DFT results

compound  case  functional  remark  infrared intensity (per cell, field normal to the surface) [km/mol]
hydroxylated monoclinic HfO2(001), with 7.6 bridging OH per nm²  band of the antisymmetric Hf-O stretch of OH bonded to two Hf (mixed with the symmetric Hf-O stretch of OH bonded to two Hf; 2 modes per cell) at the reacting site before the step O-H* + HfCl4 → O-HfCl3* + HCl, 1.1 nm² cell  PBEsol  not checked against measurements; less sure, as it couples to atoms that were held  10
low-cristobalite SiO2(101) (single-silanol coverage: 4.9 nm⁻²)  band of the O-H stretch of hydrogen-bonded OH bonded to Si (the lower in wavenumber of 2 such; one mode per cell) at the reacting site after the step O-HfCl3* + glycol → O-HfCl2(OCH2CH2OH)* + HCl (earlier: HfCl4 binds at O-H and loses Cl as HCl), simulation cell of 1.6 nm²  rev-vdW-DF2  not checked against measurements; the product may have lower forms  260